Simulation summary

Task: estimate the r2SCAN + spin-orbit coupling result for Al1 Ni1 V2 [P4/mmm, No. 123].
Answer: MCA constant 0.072 MJ/m³ and magnetic anisotropy energy (MAE) 0.012 meV per magnetic atom